Relaxed structures from a DFT study of Zn on Al's site next to Zn on Al's site in AlN (P63mc)

They can include metastable forms, forms that only their symmetry keeps from distorting, and reference structures, such as a clean host or a free molecule. Many lattices were held, and may come from another functional. Learned potentials proposed many of the starting structures, and made any amorphous part.

A supercell with the defect (78 Al, 80 N and 2 Zn atoms, charge -1, net moment 1 μB), relaxed in HSE06:
160
Lattice="-12.4285 0 0 6.2142 -5.3817 9.9579 -1.5536 13.4542 0" pbc="T T T"
Al -3.112 1.804 -0.001
Al -7.761 4.49 0.002
Al -12.422 7.167 0.001
Al -9.315 7.167 0.003
Al -6.214 7.177 0
Al -1.561 9.802 0.021
Al -4.66 9.868 0
Al -6.223 12.56 0.003
Al -3.161 12.583 0.024
N -7.772 -0.899 1.901
N -4.667 -0.895 1.904
N -1.571 -0.89 1.921
N -9.323 1.794 1.901
N -6.218 1.791 1.898
N -3.112 1.797 1.902
N -0.006 1.799 1.904
N -10.875 4.482 1.9
N -7.765 4.486 1.902
N -4.663 4.48 1.895
N -1.556 4.485 1.9
N -9.317 7.169 1.903
N -6.214 7.174 1.899
N -3.108 7.168 1.897
N 0.002 7.169 1.902
N -1.557 9.846 1.919
N -10.874 9.858 1.902
N -7.77 9.867 1.896
N -4.661 9.867 1.9
N -10.895 -0.908 2.017
Al -10.882 0.898 2.49
Al -7.774 0.894 2.487
Al -4.665 0.898 2.49
Al -1.555 0.904 2.495
Al -9.321 3.586 2.489
Al -6.215 3.585 2.488
Al -3.109 3.589 2.49
Al 0 3.59 2.49
Al -10.871 6.275 2.492
Al -7.765 6.278 2.503
Al -4.661 6.273 2.486
Al -1.553 6.277 2.49
Al -9.321 8.967 2.487
Al -6.217 8.972 2.484
Al -3.115 8.96 2.494
Al 0.006 8.964 2.497
Al -10.88 11.653 2.49
Al -7.775 11.661 2.488
Al -4.672 11.66 2.496
Al -1.569 11.651 2.497
N -9.316 -1.798 4.398
N -6.215 -1.79 4.387
N -3.112 -1.79 4.391
N -0.016 -1.804 4.404
N -7.769 0.899 4.391
N -4.661 0.898 4.39
N -1.554 0.901 4.395
N 1.551 0.906 4.398
N -9.322 3.589 4.386
N -6.21 3.583 4.381
N -3.104 3.587 4.388
N 0 3.592 4.392
N -7.761 6.281 4.401
N -4.651 6.272 4.374
N -1.549 6.277 4.386
N 1.555 6.277 4.387
N -9.32 8.972 4.382
N -6.213 8.981 4.373
N -3.11 8.965 4.388
N 0.002 8.967 4.397
Al -7.769 -0.897 4.98
Al -4.664 -0.897 4.981
Al -1.559 -0.896 4.983
Al 1.548 -0.899 4.96
Al -9.322 1.796 4.983
Al -6.214 1.794 4.983
Al -3.108 1.795 4.981
Al 0 1.798 4.982
Al -7.763 4.479 4.993
Al -4.661 4.483 4.977
Al -1.553 4.486 4.981
Al 1.558 4.486 4.983
Al -9.321 7.18 4.995
Al -6.194 7.187 4.985
Al -3.105 7.171 4.979
Al 0.004 7.172 4.985
Al -7.768 9.866 4.976
Al -4.661 9.868 4.98
Al -1.557 9.86 4.984
Al 1.558 9.864 4.986
N -6.09 7.248 6.839
N -6.219 -3.579 6.868
N -3.084 -3.561 6.867
N 0.003 -3.59 6.883
N 3.1 -3.572 6.884
N -7.768 -0.894 6.88
N -4.658 -0.9 6.881
N -1.551 -0.888 6.881
N 1.547 -0.897 6.87
N -6.203 1.776 6.881
N -3.105 1.791 6.88
N -0.002 1.798 6.882
N 3.099 1.779 6.881
N -7.763 4.375 6.867
N -4.656 4.473 6.867
N -1.552 4.482 6.881
N 1.555 4.484 6.884
N -3.077 7.177 6.866
N -0.007 7.173 6.881
N 3.022 7.232 6.869
Zn -7.723 6.3 7.413
Al -6.215 -1.794 7.47
Al -3.1 -1.788 7.473
Al -0.001 -1.796 7.461
Al 3.102 -1.785 7.462
Al -7.766 0.899 7.467
Al -4.655 0.891 7.471
Al -1.552 0.901 7.47
Al 1.548 0.891 7.463
Al -6.207 3.578 7.471
Al -3.109 3.587 7.471
Al 0.002 3.591 7.471
Al 3.11 3.578 7.471
Al -4.637 6.281 7.466
Al -1.55 6.279 7.472
Al 1.552 6.285 7.472
Al -6.197 8.991 7.466
Al -3.109 8.966 7.464
Al 0.003 8.968 7.467
Al 3.105 8.98 7.472
N -4.662 -4.356 9.328
N -4.555 6.212 9.327
N -1.554 -4.485 9.367
N 1.553 -4.482 9.371
N 4.653 -4.47 9.378
N -6.226 -1.773 9.37
N -3.093 -1.772 9.372
N 0 -1.796 9.366
N 3.103 -1.786 9.367
N -4.655 0.892 9.371
N -1.547 0.897 9.369
N 1.546 0.89 9.366
N 4.659 0.9 9.37
N -6.208 3.573 9.376
N -3.096 3.565 9.37
N 0.001 3.588 9.371
N 3.092 3.565 9.373
N -1.539 6.277 9.372
N 1.533 6.28 9.375
N 4.55 6.213 9.503
Al -3.111 -3.577 9.95
Zn -6.167 7.205 9.94
Al -6.21 -3.576 9.954
Al -0.006 -3.591 9.953
Al -4.66 -0.902 9.956
Al 1.548 -0.9 9.954
Al 4.656 -0.892 9.957
Al 3.099 1.78 9.956
Al -4.65 4.481 9.953
Al -1.556 4.484 9.953
Al -3.105 7.166 9.95
